First-principles data

Q: What does DFT-r2SCAN give for Chevrel phase LiMo6Se8 in R-3?
A: The formation enthalpy is -0.7 eV per atom.

Q: What does DFT-r2SCAN give for RbZnSb in P63/mmc?
A: The formation enthalpy is -0.5 eV per atom.